crystal & space group & system & theory & remark & result \\
\hline
CaZnGa$_{3}$ & I$\bar{4}$m2 & - & PBEsol & without LO-TO splitting & highest-frequency Γ mode without LO–TO splitting 248 cm-1 \\
NiTi & P31m & - & SCAN & - & D(E) averaged from about 0.4 eV below to about 0.4 eV above E$_{F}$ 0.870 states/eV per atom; spin polarisation of the electronic states near the Fermi level 25.28 %; maximum spin magnetic moment on a single atom 0.415 μ_B \\
Cs$_{5}$HF$_{4}$ & I4/m & neutral cesium vacancy (next to 4 F and 2 H), supercell of 30 atoms & PBEsol & - & total spin magnetic moment of the cell 1 μ_B; maximum spin magnetic moment on a single atom 0.313 μ_B \\
Cs$_{3}$Ag$_{3}$P$_{2}$ & R$\bar{3}$m & - & HSE06 & - & a-axis lattice constant 6.462 Å; lattice constant c 21.59 Å; theoretical density 5.004 g cm⁻³; mean nearest-neighbour (NN) spacing 2.933 Å; average nearest-neighbor distance around P (CN = 3) 2.450 Å \\
Zr$_{6}$MnSi$_{2}$ & P31m & neutral silicon vacancy, supercell of 27 atoms & r2SCAN & - & average nearest-neighbor outward relaxation at the defect site 0.044 Å; largest host-atom relaxation distance 0.150 Å \\
LaPdGe2 & Cmcm & (001) surface, 4.4 Å film & PBEsol & - & D(E) averaged from about 0.2 eV below to about 0.2 eV above E$_{F}$ 0.896 states/eV per atom \\
ZrSHCl & R3m & - & HSE06+D3 & - & a-axis lattice constant 3.484 Å; lattice constant c 19.50 Å; theoretical density 3.883 g cm⁻³; mean nearest-neighbour (NN) spacing 2.301 Å; avg. interlayer spacing 6.500 Å \\
Fr$_{2}$ScInCl$_{6}$ & Fm$\bar{3}$m & (1 1 0) surface plane, thickness t = 15.4 Å & PBEsol & - & EA 3.17 eV \\
BiSb$_{3}$Se$_{4}$Te$_{2}$ & Cm & - & rVV10 & - & K$_{0}$ 36 GPa \\
Zr$_{2}$Ni$_{2}$P$_{3}$ & P$\bar{1}$ & palladium substituting for nickel (site 1 of 2), 1 out of 8 & HSE12s & - & D(E) averaged from about 0.4 eV below to about 0.4 eV above E$_{F}$ 0.295 states/eV per atom \\
Ti6In2N & P4/mmm & - & HSE06 & - & formation energy from the elements -0.56 eV per atom \\
ScBi$_{3}$S$_{6}$ & P2$_{1}$/m & neutral scandium vacancy, supercell of 40 atoms & r2SCAN & - & theoretical largest gap near E$_{F}$ 1.371 eV; theoretical energy separation between the highest filled and lowest empty states 0.000 eV \\
hcp Ru & P63/mmc & Ag substituting for Ru, 6.25% Ag & PBEsol & - & D(E) averaged from about 0.4 eV below to about 0.4 eV above E$_{F}$ 0.915 states/eV per atom \\
2H delafossite CuAlO$_{2}$ & - & (10$\bar{1}$0) surface plane, thickness t = 9.9 Å & HSE06 & - & theoretical lowest direct bandgap 3.668 eV \\
HfTiS$_{4}$ & P2$_{1}$ & (1 0 0) surface plane, thickness t = 11.6 Å & GW (G0W0 from r²SCAN) & - & theoretical lowest direct bandgap 1.672 eV \\
LiZr$_{3}$ & I4/mmm & tungsten substituting for lithium, 1 out of 8 & vdW-DF3-opt1 & - & D(E) averaged from about 0.4 eV below to about 0.4 eV above E$_{F}$ 1.123 states/eV per atom \\
MgPd6Ga8 & - & (10-11) film, about 12 Å thick (on the ordered crystal's own axes), with Sn for the outermost Ga & r2SCAN & - & D(E) averaged from about 0.2 eV below to about 0.2 eV above E$_{F}$ 0.325 states/eV per atom \\
BaSr$_{2}$Si$_{3}$O$_{9}$ & R3m & - & PBEsol & - & ΔE$_{mix}$ vs. R$\bar{3}$m BaSiO$_{3}$ and R$\bar{3}$m SrSiO$_{3}$ 12.08 meV atom⁻¹ \\
Sr$_{2}$Ir$_{2}$CuSi$_{3}$ & Amm2 & neutral antisite copper on the silicon sublattice (next to 4 Ir and 1 Si), supercell of 32 atoms & HSE06 & - & D(E) averaged from about 0.4 eV below to about 0.4 eV above E$_{F}$ 0.304 states/eV per atom \\
Ti$_{2}$CSn & C2/m & - & PBEsol+DMFT & - & long-time d-shell moment in the paramagnet (maximum over sites) 0.089 μ_B; largest instantaneous d-shell moment m$_{inst}$ 1.574 μ_B; quasi-particle mass in units of the bare band mass 1.129 \\
Au4Cu4Ge & I4/mmm & In substituting for Au, 1 in 12 & HSE06 & - & D(E) averaged from about 0.4 eV below to about 0.4 eV above E$_{F}$ 0.240 states/eV per atom \\
Hf2Ta3Mo3C8 & P1 & neutral Ta vacancy (site 3 of 3), 32-atom cell & LDA & doubtful: the cells may differ in a second way, such as a distortion that only some of them made, so their differences needn't come from the stated change & D(E) averaged from about 0.4 eV below to about 0.4 eV above E$_{F}$ 0.276 states/eV per atom \\
Co3Al2Si & P4/mmm & - & HISS & - & theoretical VBM–CBM gap 0.00 eV \\
PtSSe & P$\bar{3}$m1 & two-dimensional (2D) nanosheet, 4 monolayers & r²SCAN+rVV10 & - & theoretical lowest direct bandgap 1.033 eV \\